Computed values

crystal, symmetry, system, method, remark, result
"initially bare monoclinic WO3(001), after replacing 5.5 O per nm² by 2 F each", -, "removal of one surface atom as WO2F2(g), 1.08 nm² cell", rev-vdW-DF2//r2SCAN+rVV10, "not checked against measurements; a rebuilt layer, which a real surface needn't reach; an upper bound", "ΔE_rem (minimum over sites found, any ligands supplied by the surface) 1.57 eV"
tantalum(III) nitride, Fm-3m, "freestanding 2.92-nm-thick (111)-oriented thin film, 23 atomic layers thick, Ta-terminated top and bottom, current in the [1-21] direction at 300 K", PBEsol on rescaled r2SCAN geometries, not checked against measurements, ballistic-limit G/W 35.0 G₀/nm; ballistic conductance per unit cross-sectional area 0.932 ×10¹⁵ S/m²; area-normalized ballistic conductance relative to bulk 0.556; σ/σ_bulk in the constant relaxation time approximation with τ = τ_bulk 0.387
reaction SiH₃CH₃* → SiH₂CH₃* + H* on Si-terminated PtSi(011) (axes b < a < c) precovered with 17.7 Pt per nm², -, A = 1.58 nm², RPBE//rev-vdW-DF2, an adsorbed state may be short-lived; no saddle was found on the path; the top lies below the separated reactants or products, maximum energy along the proposed path relative to the separately adsorbed products 0.86 eV
a-In–Ga–Zn–O with cation ratio In:Ga:Zn = 10:1:1, -, "O atom (bonded to 3 In and 1 Zn; 3.51 Å from the defect) at interstitial H (charge +1; as a hydroxyl; nearest metals Zn at 2.5 Å, In at 2.8 Å, In at 2.9 Å, In at 3.0 Å and In at 3.0 Å)", HSE06 on r2SCAN geometries, such values missed their lab check; a learned potential made the glass; the structure isn't a minimum in HSE06; includes a lasting rearrangement of the glass, NQCC C_Q for ¹⁷O 3.55 MHz
Si in place of Co at the CoSi(001) (B20)/Ti(0001) coincidence interface, -, "substituting for Co 0.4 Å from the interface plane, one antisite atom per 1.15 nm², matched at 6:15 surface cells, rotated by 0°, Ti strained by 3.4% and -0.5%", DFT-r2SCAN, "not checked against measurements; an idealized interface, with no sites tried inside the Ti; the partner has distorted; r2SCAN probably overstates its magnetism; a lower, rearranged form isn't counted; may not be fully relaxed; the host has moments that may be an artifact; the interface was relaxed in a higher electronic state", "solute binding energy relative to a substitutional site in bulk CoSi, negative if bound -1.62 eV"
bimolecular gas-phase insertion step GeH₂ + Ta(CH₃)₃Cl₂ → Ta(GeH₂CH₃)(CH₃)₂Cl₂, -, -, transition-state theory with Eckart tunneling on PW6B95-D3(BJ)//ωB97X-D3(BJ), "the same calculation in ωB97M-V missed its lab check on rates; part of the path wasn't followed, so the barrier may be higher; overstated, as the saddle lies below the reactants; may be far slower at low pressure", log₁₀[k∞(100 °C)/(cm³ molec⁻¹ s⁻¹)] -11.9; log₁₀[k∞(200 °C)/(cm³ molec⁻¹ s⁻¹)] -12.3; log₁₀[k∞(300 °C)/(cm³ molec⁻¹ s⁻¹)] -12.5; log₁₀[k∞(400 °C)/(cm³ molec⁻¹ s⁻¹)] -12.6
near-interface As_Si in the Si₄O₅N₂/Si(001) system, -, "1.6 Å deep in the a-Si₄O₅N₂ layer measured from interface 2, bonded to 1 N and 3 O", DFT-HSE06, one site in one model; shallow levels aren't counted; includes a wider rearrangement of the stack, equilibrium charge state at EF = E_VBM of Si 1 e; most stable charge state for a Fermi level at the Si conduction-band edge -1 e
the reaction CHCCHCH(O)CCHC* → CHCCH(O)CHCCH* + C* on Rh(100), -, -, optB88-vdW//rev-vdW-DF2, not checked against measurements, "reaction energy E_rxn, non-interacting separate adsorbates -0.84 eV"
amorphous In-Ga-Zn oxide (In:Ga:Zn = 1:3:6), -, "Zn atom (bonded to 4 O; 3.31 Å from the defect) at interstitial H (charge -1; as H on metal; nearest metals Zn at 1.6 Å, Zn at 1.9 Å, Zn at 2.7 Å, Ga at 2.9 Å and Zn at 3.3 Å)", DFT-r2SCAN, "not checked against measurements; a learned potential made the glass; usually not the lowest form at this charge; includes a lasting rearrangement of the glass; without the cell's charged background, about 0.2 eV higher per unit of positive charge; with the core hole its sign may differ", "Zn 1s XPS binding energy shift (initial-state approximation) referenced to the mean of all Zn sites in the defect-free film 0.43 eV; Zn 1s binding energy shift in the initial-state approximation, relative to the same atom without the defect 0.41 eV"
β-Si₃N₄(0001) with 6.0 NH₂/nm² and 6.0 NH/nm², -, "band of the antisymmetric N-H stretch of weakly hydrogen-bonded NH2 bonded to Si (one mode per cell) at the reacting site after the step N-H* + Hf(NEtMe)4 → N-Hf(NEtMe)3* + HNEtMe, simulation cell of 1.5 nm²", r2SCAN+rVV10, such values missed their lab check in r2SCAN+rVV10; the product may have lower forms; rough for a hydrogen-bonded group, ν_anh (Morse estimate) 3436 cm-1
F-43m SiGe host with zinc incorporated at 3.12% of the silicon lattice positions (7.3×10²⁰ cm⁻³), -, "ordered alloy phase, periodic dopants in the neutral charge state, undoped r2SCAN lattice vectors, spin-orbit effects omitted", DFT-r2SCAN, the same calculation in HSE06 missed its lab check, computed change in Eg with doping (host-like valence edge to host-like conduction edge) -0.173 eV
non-crystalline La₂Si₂O₇, -, "reaction La-O + CH3OH → La-OCH3 + H-O of one molecule with one La-O bond, one bond selected for low TS and product energies, r = 2.16 Å, CN(attacked La) = 6 O, CN(leaving O) = 3 La, angles to the bond at the leaving atom 127° and 138°", PBE0-D3(BJ) on r2SCAN+rVV10 geometries, "barely checked against measurements; a learned potential made the glass; other bonds change too; probably about 0.2 eV too low, to judge by coupled cluster on molecules; the search is unsure in glasses with a metal; the attacked bond doesn't fully break", saddle-point energy (isolated molecule + pristine glass taken as zero) -0.17 eV
a-In–Ga–Zn–O with cation ratio In:Ga:Zn = 5:1:3, -, "In atom (neighbours O at 2.18, 2.19, 2.19, 2.21 and 2.23 Å; H at 1.96 Å; nearest metal In at 3.05 Å; 1.96 Å from the defect) at interstitial H (charge -1; as H on metal; nearest metals In at 2.0 Å, In at 2.0 Å, Zn at 2.6 Å, Zn at 3.0 Å and Ga at 3.2 Å)", r2SCAN ΔSCF, "not checked against measurements; a learned potential made the glass; usually not the lowest form at this charge; without the cell's charged background, about 0.2 eV higher per unit of positive charge", In 3d binding energy relative to the average for indium in the defect-free film 0.07 eV
bare monoclinic-phase ZrO₂ (-111) substrate, -, "C atom (bonded to 3 H and Si; one of 3 alike) of intact adsorbed SiHMe3, areal coverage of 0.75 per square nanometer", PBEsol ΔSCF on r2SCAN+rVV10 geometries, "its lab check passed, but had no case like this; at best metastable, as a reacted form is lower", binding energy Eb of the carbon 1s level with respect to the vacuum level of the surface without adsorbates (calibrated to one measured line) 289.70 eV
niobium disilicide, P6₂22, "substitutional silver on the niobium site, element-rich limits at μi = μi(pure element) or where a vacancy formation energy reaches zero, other compounds neglected", DFT-r2SCAN, not checked against measurements, "solution energy of Ag under Nb-rich conditions, relative to bulk Ag 4.10 eV; solution energy of Ag under Si-rich conditions, relative to bulk Ag 2.49 eV"
zinc telluride, -, "complex of substitutional aluminum on the zinc site and substitutional phosphorus on the tellurium site, 0 charge state, C_3v configuration", PBEsol at r2SCAN's lattice, "the defect has a further local mode, which wasn't calculated; further local modes may be missing", length of the Al–P bond at the defect center in a supercell of 64 lattice sites with single-k-point sampling 2.361 Å
an O vacancy near the interface of HfSiO4 on Si(001), -, "7.1 Å into the amorphous HfSiO4 from interface 1, the upper (001) face of Si against HfSiO4, at a site bonded to 2 Hf + 1 Si", TASK, one site in one model; a nearby site is lower; a lower state of another sort isn't counted; not converged with the cell's size; a lower structure may be missing; the same calculation in HSE06 missed its lab check, defect level (+2/0) above EV of silicon 0.83 eV
MgF2(110), -, "ligand transfer F* + BCl3 → Cl* + BFCl2, which hands Cl to a top Mg atom (originally bonded to 5 F), 1.58 nm² cell", r2SCAN+rVV10, not checked against measurements, energy of the most strongly bound state found relative to the separated reactants -1.24 eV
aluminium arsenide, -, "substitutional chromium on the aluminum site, spin-polarized, total moment 2 μB at charge state +1 and 3 μB at charge state 0", DFT-HSE06, may be a broken-symmetry spin state; such values missed their lab check, "E(q = +1, Req of q = 0) − E(q = +1, Req of q = +1) 0.19 eV; Huang–Rhys factor for lattice relaxation after the charge-state change 0 → +1, evaluated in charge state +1 11; effective mode energy in charge state +1, one-dimensional +1/0 configuration coordinate 14 meV; E(q = 0, Req of q = +1) − E(q = 0, Req of q = 0) 0.19 eV; Huang–Rhys factor for lattice relaxation after the charge-state change +1 → 0, evaluated in charge state 0 11; effective mode energy in charge state 0, one-dimensional +1/0 configuration coordinate 15 meV"
molybdenum mononitride, Pnma, "sulfur interstitial defect, competing low-energy geometry, S_N plus the kicked-out N in an off-lattice position, S coordination: 6 Mo + 7 N, d(S–nearest ideal N site) = 0.08 Å", DFT-r2SCAN, -, net Bader charge of sulfur -1.05 e; volume of the S atom's Bader basin 13.7 Å³
splitting of surface-bound SiCl₄ into adsorbed SiCl₃ and one chlorine adatom on the silicon-terminated (111) face of NiSi₂ precovered with 15.6 nickel atoms per square nanometer, -, A = 1.15 nm², RPBE//rev-vdW-DF2, DFT didn't follow the whole path; it binds differently on the clean surface, "transition-state energy relative to that on the clean surface, both referenced to the gas phase -0.71 eV"
SiH₃N(CH₃)₂ on Co/Si-terminated CoSi(100) with 13.7 preadsorbed Si atoms per nm², -, A = 1.17 nm², rev-vdW-DF2, -, minimum adsorbate–surface N–Si distance 2.03 Å; intramolecular C–N bond length of the adsorbed species 1.49 Å; intramolecular N–Si bond length of the adsorbed species 1.84 Å; d_max(Si-H) within the adsorbate 1.50 Å
gallium monoarsenide, -, "complex of substitutional carbon on the arsenic site and the arsenic vacancy, charge +2, Cs symmetry, local vibrational mode: the 3rd highest of 3, mainly a stretch of Ga-C", DFT-r2SCAN, -, ω_harm 512 cm-1; vibrational wavenumber in the harmonic approximation using a cell with 64 sites and a single k point 499 cm-1; harmonic vibrational wavenumber after ¹²C → ¹³C isotopic substitution of the defect's C 493 cm-1
overall reaction WCl₅(g) + (5/6) B₂H₆(g) → W(s) + (5/3) BCl₃(g) + (5/2) H₂(g), -, -, rev-vdW-DF2, "this method missed its lab check, putting depositions too far uphill", "electronic contribution to the reaction energy -1.62 eV; Gibbs reaction energy at 200 °C, all gases at 1 bar each -3.15 eV; Gibbs reaction energy at 300 °C, all gases at 1 bar each -3.40 eV; Gibbs reaction energy at 400 °C, all gases at 1 bar each -3.66 eV"
gaseous Fe(C7H4F6P)2, -, "of the crystal in space group C2/c, Z = 2 (primitive cell)", rev-vdW-DF2, -, total dipole moment μ_tot 5.08 D; harmonic wavenumber of the lowest-frequency vibrational mode 12 cm-1; mean Fe-C bond length 2.039 Å
"a single Re adatom on bare NiSi(010), in the setting Pnma, whose b is the shortest axis", -, -, transition-state theory on rev-vdW-DF2 with r2SCAN+rVV10's prefactor, "the same calculation in r2SCAN+rVV10 missed its lab check on barriers; probably depends on the cell's size; the thin slab distorts; the surface is metastable, as it has a lower form", adatom hop rate per path along the easy diffusion direction at 25 °C 1.5e-30 s⁻¹; adatom hop rate per path along the easy diffusion direction at 100 °C 5.6e-22 s⁻¹; adatom hop rate per path along the easy diffusion direction at 250 °C 3.3e-12 s⁻¹; adatom hop rate per path along the easy diffusion direction at 400 °C 8.5e-07 s⁻¹
the gas-phase dissociative electron attachment e⁻ + FeCpMe(CO)2 → FeCpMe(CO)⁻ + CO, -, -, r2SCAN-D4//ωB97X-D3(BJ), not checked against measurements; the double hybrid and the other functionals disagree, thermodynamic energy threshold E_thr at 0 K 0.58 eV
gallium mononitride, -, "complex of substitutional boron on the gallium site and substitutional phosphorus on the nitrogen site, charge +1, spin 1/2, about Cs symmetry, nucleus: Ga with 4 N at 1.93 to 2.00 Å, 4.37 Å from the atom with the most spin, mean of 2 alike", DFT-HSE06, this charge is never the stable one; the isotropic part lacks core polarization, smallest-magnitude principal value of the ⁶⁹Ga hyperfine tensor -16.4 MHz; ⁶⁹Ga A-tensor eigenvalue of intermediate magnitude -24.1 MHz; ⁶⁹Ga A-tensor eigenvalue of largest magnitude -24.2 MHz
amorphous InGaZnO4 (cooled at 3 K/ps), -, hydroxyl's H at interstitial H (charge -1; with two electrons trapped on metals), HSE06 on r2SCAN geometries, "such values missed their lab check, which had only other elements; a learned potential made the glass; some sites may ionize in a larger cell; some sites aren't minima in HSE06; most sites include a lasting rearrangement of the glass; most sites are probably less stable than at charge +1", "mean magnitude of the ²H quadrupolar coupling constant C_Q over 33 sites 0.237 MHz; ²H nuclear quadrupole coupling constant C_Q (absolute value, minimum over 33 sites) 0.136 MHz; unsigned quadrupolar coupling C_Q of the ²H nucleus, greatest value among 33 sites 0.313 MHz; SD (1σ) of abs(C_Q) for ²H over 33 sites 0.050 MHz; absolute ²H quadrupole coupling constant C_Q, averaged over the 4 sites where the attached O is coordinated by 1 Ga and 1 Zn 0.217 MHz; absolute ²H quadrupole coupling constant C_Q, averaged over the 4 sites where the attached O is coordinated by 2 In and 1 Zn 0.242 MHz"
a-In–Ga–Zn–O with cation ratio In:Ga:Zn = 3:1:2, -, "O atom (bonded to 1 In and 2 Ga; 3.57 Å from the defect) at an O vacancy holding two H (charge +2; as one H on metal and a hydroxyl; the missing O was bonded to 1 In and 2 Zn; nearest metals Zn at 1.9 Å, Zn at 2.0 Å, In at 2.1 Å, In at 3.3 Å and Ga at 3.4 Å)", DFT-r2SCAN, "not checked against measurements; a learned potential made the glass; without the cell's charged background, about 0.2 eV higher per unit of positive charge; with the core hole its sign may differ", "O 1s XPS binding energy shift (initial-state approximation) referenced to the mean of all O sites in the defect-free film 0.17 eV; O 1s binding energy shift in the initial-state approximation, relative to the same atom without the defect 0.01 eV"
"free-standing Hf₀.₅Zr₀.₅O₂ slab (parent phase: polar orthorhombic Pca21, orientation: (001), cation layers: 6)", -, "P along c, Hf/Zr alternating planes, 1×2, +P face capped with 2 OH⁻ and −P face with 2 H⁺, 1×Zn_Hf and 1×V_O per 53 Å² cell, dopants in the centre layers", LDA on r2SCAN+rVV10 geometries, not checked against measurements; the doped film is only metastable; includes a rearrangement of a face; sensitive to the arrangement of H; its sign can depend on which middle layer the dopants took, vacuum-level offset of the doped film minus that of the undoped film (positively polarized surface relative to negatively polarized surface) -0.36 eV
aqueous Sn–N bond cleavage by HF and H₃O⁺ in the Sn(OH)₃-NHSn(OH)₃ cluster model of an oxidized tin nitride surface, -, "via initial addition of the incoming ligand to the metal, 1 M etchant as a preformed complex, 3 added explicit waters", ωB97M-V/C-PCM//B3LYP-D4, "this method missed its lab check; the metal has fewer neighbors than in many solids, so may react far more easily than its film; the metal may hold too few waters; ωB97M-V's barriers on metals are below measured ones; forms with a further bridge, which can be much lower, were left out", log10 of the reaction rate per bond in 1/s from the Eyring equation at 25 °C with the preassociated etchant complex at 1 M -1.6